DFT results

Ta2VTe2Se4 (space group P3m1) by r²SCAN+rVV10 => average volume per atom 24.2 Å³/atom
AgHgSF (space group Pmma, #51) by r²SCAN => average volume per atom 21.7 Å³/atom
Pd6Zn5As (space group Immm) by r²SCAN => average volume per atom 14.3 Å³/atom
Pb2PtBr8 (space group C2/m, #12) by r²SCAN+rVV10 => average volume per atom 32.1 Å³/atom
LaV2Fe9 (space group R-3m) by r²SCAN => average volume per atom 14.2 Å³/atom
Nb2PtZn3 (space group P63/mmc, #194) by r²SCAN => average volume per atom 15.1 Å³/atom
Pd12Cu3Al (space group P4/mmm, #123) by r²SCAN => average volume per atom 14.2 Å³/atom
CrCo2 (space group Cmcm, #63) by r²SCAN => average volume per atom 11.1 Å³/atom
Na2SrCl4 (space group Cmcm, #63) by r²SCAN+rVV10 => average volume per atom 24.2 Å³/atom
Ca2Os2Si2C (space group C2/m, #12) by r²SCAN => average volume per atom 17.4 Å³/atom
CaPu(BO3)2 (space group R-3, #148) by r²SCAN => average volume per atom 12.2 Å³/atom
LiTlHfF6 (space group P-31c, #163) by r²SCAN => average volume per atom 16.9 Å³/atom
KTlAs2O7 (space group P1, #1) by r²SCAN => average volume per atom 15.7 Å³/atom
C12H22N2O3S (space group Pc, #7) by r²SCAN+rVV10 => average volume per atom 8.5 Å³/atom
Rh3PtGa2 (space group Pmc21) by r²SCAN => average volume per atom 14.0 Å³/atom
BaTiNiAs2 (space group I-4m2, #119) by r²SCAN => average volume per atom 21.8 Å³/atom